r2SCAN+rVV10 run on MgSiO₃ glass, reaction Mg-O + HCl → Mg-Cl + H-O of one molecule with one Mg-O bond, at one 2.35 Å bond picked as typical, with the attacked Mg bonded to 6 O, and the leaving O to 1 Si and 3 Mg at angles of 79°, 113° and 126° to the bond (remark: this method missed its lab check on reaction energies; a learned potential made the glass; other bonds change too; the search is unsure in glasses with a metal; the molecule splits at another bond first) finished: Gibbs energy of reaction ΔrG (25 °C, all partial pressures 1 bar) = 1.40 eV, Gibbs energy of reaction ΔrG (400 °C, all partial pressures 1 bar) = 1.99 eV, Gibbs energy of reaction ΔrG (900 °C, all partial pressures 1 bar) = 2.75 eV
r2SCAN+rVV10 run on BPSG with an atomic ratio B:P:Si = 3:2:14 (modeled as Si₂₈B₆P₄O₇₅), reaction P-O + HBr → P-Br + H-O of one molecule with one P-O bond, at one 1.58 Å bond picked as typical, with the attacked P bonded to 4 O, and the leaving O to 1 B and 1 P at an angle of 140° to the bond (remark: this method missed its lab check on reaction energies; the glass is a bond-switching model; other bonds change too) finished: Gibbs energy of reaction ΔrG (25 °C, all partial pressures 1 bar) = 1.12 eV, Gibbs energy of reaction ΔrG (400 °C, all partial pressures 1 bar) = 1.68 eV, Gibbs energy of reaction ΔrG (900 °C, all partial pressures 1 bar) = 2.40 eV
r2SCAN+rVV10 run on GeS₂ glass, reaction Ge-S + NH3 → Ge-NH2 + H-S of one molecule with one Ge-S bond, at one 2.14 Å bond picked for a low transition state, with the attacked Ge bonded to 3 S, and the leaving S to 2 Ge at an angle of 100° to the bond (remark: this method missed its lab check on reaction energies; a learned potential made the glass; the attacked bond doesn't fully break) finished: Gibbs energy of reaction ΔrG (25 °C, all partial pressures 1 bar) = -0.22 eV, Gibbs energy of reaction ΔrG (400 °C, all partial pressures 1 bar) = 0.38 eV, Gibbs energy of reaction ΔrG (900 °C, all partial pressures 1 bar) = 1.11 eV
r2SCAN+rVV10 run on Hf₂Si₂O₅N₂ glass, reaction Hf-O + HBr → Hf-Br + H-O of one molecule with one Hf-O bond, at one 2.02 Å bond picked for a low transition state, with the attacked Hf bonded to 3 O and 2 N, and the leaving O to 1 Si and 1 Hf at an angle of 104° to the bond (remark: this method missed its lab check on reaction energies; a learned potential made the glass; the search is unsure in glasses with a metal; the attacked bond doesn't fully break) finished: Gibbs energy of reaction ΔrG (25 °C, all partial pressures 1 bar) = 0.69 eV, Gibbs energy of reaction ΔrG (400 °C, all partial pressures 1 bar) = 1.28 eV, Gibbs energy of reaction ΔrG (900 °C, all partial pressures 1 bar) = 2.03 eV